Calculated properties

[r2SCAN+rVV10] polar orthorhombic (Pca21) Hf0.5Zr0.5O2 with Ni on 6.25% of the cation sites and compensating vacancies on 3.12% of the O sites, stress-free, one quasi-random Hf15Zr15Ni2O62 cell: mean Bader charge of Ni = 1.30 e, mean Bader charge of Hf = 2.72 e, mean Bader charge of Zr = 2.69 e, mean Bader charge of O = -1.35 e
[r2SCAN+rVV10] polar orthorhombic (Pca21) HfO2 with Ni on 6.25% of the cation sites and compensating vacancies on 3.12% of the O sites, stress-free, one quasi-random Hf30Ni2O62 cell: mean Bader charge of Ni = 1.30 e, mean Bader charge of Hf = 2.72 e, mean Bader charge of O = -1.36 e
[r2SCAN+rVV10] polar orthorhombic (Pca21) ZrO2 with Ni on 6.25% of the cation sites and compensating vacancies on 3.12% of the O sites, stress-free, one quasi-random Zr30Ni2O62 cell: mean Bader charge of Ni = 1.31 e, mean Bader charge of Zr = 2.68 e, mean Bader charge of O = -1.34 e
[r2SCAN+rVV10] tetragonal (P42/nmc) phase of ZrO2 doped with Ni on 3.12% of cation sites, with 1.56% of the O sites vacant for charge compensation, stress-free, one quasi-random Zr31NiO63 cell: mean Bader charge of Ni = 1.30 e, mean Bader charge of Zr = 2.69 e, mean Bader charge of O = -1.35 e
[r2SCAN+rVV10] tetragonal (P42/nmc) phase of HfO2 doped with Ni on 3.12% of cation sites, with 1.56% of the O sites vacant for charge compensation, stress-free, one quasi-random Hf31NiO63 cell (remark: the tetragonal cell is distorted, and is tetragonal only on average): mean Bader charge of Ni = 1.30 e, mean Bader charge of Hf = 2.73 e, mean Bader charge of O = -1.37 e